With HSE06, we obtain for N substituting for O near the a-SiO2/a-InGaZnO4 interface (1.3 Å from interface 1 in a-InGaZnO4, coordinated by 1 Ga and 2 In) (remark: one site in one model; the glass itself may hold the carrier; this method missed its lab check; includes rebonding) a vertical level above valence band of amorphous InGaZnO4 (charge 0 to -1) of 3.58 eV, a relaxation energy after the vertical transition (charge 0 to -1) of 1.42 eV, a vertical level above valence band of amorphous InGaZnO4 (charge -1 to 0) of 0.57 eV, a relaxation energy after the vertical transition (charge -1 to 0) of 1.59 eV and a mass-weighted displacement ΔQ between the charge states (0/-1) of 9.7 amu^½ Å.

With HSE06, we obtain for extra O atom at an interstitial site near the amorphous HfO2/amorphous InGaZnO4 interface (within amorphous InGaZnO4 at 5.9 Å from interface 2, bonding changes from 1 In + 1 O + 1 Zn at charge 0 to 1 Ga + 1 In + 1 Zn at charge -2) (remark: one site in one model; a metastable level; its depth differs with its charge; this method missed its lab check; includes rebonding) a vertical level above valence band of amorphous InGaZnO4 (charge -1 to -2) of 3.20 eV, a relaxation energy after the vertical transition (charge -1 to -2) of 1.80 eV and a mass-weighted displacement ΔQ between the charge states (-1/-2) of 8.7 amu^½ Å.

Calculations on W substituting for Ga near the a-Al2O3/a-InGaZnO4 interface (distance to interface 2 = 0.6 Å, in a-InGaZnO4, O coordination number 5) with HSE06 (remark: one site in one model; one charge is only metastable; the glass itself may hold the carrier; not converged with the cell's size; includes rebonding) yield a vertical level above valence band of amorphous InGaZnO4 (charge 0 to +1) of 2.17 eV, a relaxation energy after the vertical transition (charge 0 to +1) of 1.13 eV and a mass-weighted displacement ΔQ between the charge states (+1/0) of 4.5 amu^½ Å.